Task: estimate the DFT-HSE06 result for AgScTe2O8 [Cmmm].
Answer: calculated bandgap 0.8 eV

Task: estimate the HISS+SOC result for Cu3Pd (100) [I4/mmm] (film 7.4 angstroms in thickness).
Answer: calculated bandgap 0.0 eV
As measured, bulk Cu3Pd (Fm-3m) has a band gap of 0 eV (a metal, no gap).